When monoclinic CaSrSCl2 (#10) is calculated with rVV10, the me* is 0.70 m_0. When Nb7Ge (I4/mmm) (-3% uniaxial strain along [110]) is calculated with DFT-r2SCAN, the avg. transverse strain εT is 1.308 %. When LiScNbCoCu2Al3 (Pm) is calculated with DFT-PBEsol, the V/N is 14.9 Å3/atom. When orthorhombic PbCdAu6 (#25) is calculated with DFT-PBEsol (remark: doubtful), the lattice constant a is 4.764 Å. We ran DFT-PBEsol on cubic K3TeF (#221) and found that its bulk modulus is 23 GPa. When tetragonal CrO (chromium(II) oxide) (#131) is calculated with DFT (LDA), the V/N is 10.0 Å3/atom. We ran PET-OMat-S (machine-learned potential) on VNi3AlGa (P4mm) and found that its V/N is 12.1 Å3/atom. When orthorhombic MnVBaP2 (#22) is calculated with DFT-r2SCAN (remark: not the ground state; doubtful: the cell isn't fully relaxed), the magnetization M is 0.40 μB/atom. When triclinic C10H16N2O2 (#2) (under an applied pressure of 1 GPa) is calculated with DFT (LDA) (remark: doubtful), the harmonic mean of the directional hole effective masses is 4.629 m_0. When orthorhombic ordered Mg0.75Hg0.25Se (#25) is calculated with DFT-PBEsol, the bulk modulus is 48 GPa. We ran rVV10 on trigonal C6H10O3 (#145) (under an applied pressure of 6 GPa) and found that its lowest zone-center optical phonon frequency (negative if imaginary) is 53.50 cm⁻¹. When face-centered cubic iridium ((110) biaxial strain, ε = +3%) is calculated with DFT-r2SCAN, the ρ is 21.37 g/cm^3, the mean NN distance is 2.683 Å, the minimum distance from Ir to its nearest neighbors is 2.683 Å, the longest Ir–X distance (X = first-shell neighbor) is 2.806 Å and the lattice strain perpendicular to the (110) planes is -1.502 %. As measured, unstrained Ir (fcc, Fm-3m) has a density of 22.55 g/cm³ (298 K).